Simulation summary

With r²SCAN, we obtain for La2Co3Sn in R-3m an optical dielectric constant (real part, 633 nm) of 5.1 and a dielectric loss factor ε″ at 633 nm wavelength of 20.
Calculations on FeO2F2 in P-1 with r2SCAN+U+rVV10 yield a calculated energy band gap of 2.0 eV.
Calculations on Bi2Pd7 in P4_2/mnm with r²SCAN yield a L* (CIELAB colour) of 82, a CIELAB a* of 1, a b* value of 3 and a C* of 3.
Calculations on Co2Fe3Y in P6/mmm with r²SCAN yield a bulk modulus K of 137 GPa.